CuIrMoW in Pmm2, No. 25 / DFT-PBEsol / Poisson's ratio (Hill average): 0.320 / longitudinal speed of sound in a polycrystal: 5.391 km/s / transverse speed of sound in a polycrystal: 2.773 km/s / elastic Debye temperature: 382.8 K